The (1 1 0) surface plane of orthorhombic tridymite (SiO₂) (C222₁) (8.8 Å thick film) was studied in HSE06@PBE, where its EA equals 3.92 eV. Experiment gives SiO2 (phase not stated) an electron affinity of 0.9 eV.